- Al3GaBa2Si4 (space group P-4m2): r2SCAN meta-GGA density ρ 3.89 g/cc, energy above the lowest-energy combination of other phases 48 meV per atom, cohesive energy (E_coh) 3.96 eV atom⁻¹, DOS at the Fermi level 0.23 per eV per atom
- Co3Pt4Ga (space group P4/mmm): r2SCAN meta-GGA density ρ 15.53 g/cc, energy above the lowest-energy combination of other phases 38 meV per atom, cohesive energy (E_coh) 5.23 eV atom⁻¹, DOS at the Fermi level 0.67 per eV per atom
- ScNd2Si2 (space group P4/mbm): DFT (PBE) density ρ 5.37 g/cc, energy above the lowest-energy combination of other phases -17 meV per atom, DOS at the Fermi level 0.85 per eV per atom
- PdRb2I2Br4 (space group I4/mmm): r2SCAN+rVV10 density ρ 4.70 g/cc, energy above the lowest-energy combination of other phases 7 meV per atom, cohesive energy (E_coh) 2.72 eV atom⁻¹
- MoWO3N (space group Pc): r2SCAN meta-GGA density ρ 8.28 g/cc, cohesive energy (E_coh) 6.11 eV atom⁻¹
- Ni2Sb3Te (space group R-3): r2SCAN meta-GGA density ρ 8.12 g/cc, energy above the lowest-energy combination of other phases 71 meV per atom, cohesive energy (E_coh) 3.34 eV atom⁻¹, DOS at the Fermi level 0.43 per eV per atom
- TcFeLaO6 (space group P1): r2SCAN meta-GGA density ρ 5.68 g/cc, cohesive energy (E_coh) 5.67 eV atom⁻¹, DOS at the Fermi level 0.24 per eV per atom
- TiH (space group Fm-3m): r2SCAN meta-GGA density ρ 4.07 g/cc, energy above the lowest-energy combination of other phases 58 meV per atom, cohesive energy (E_coh) 3.87 eV atom⁻¹, DOS at the Fermi level 0.54 per eV per atom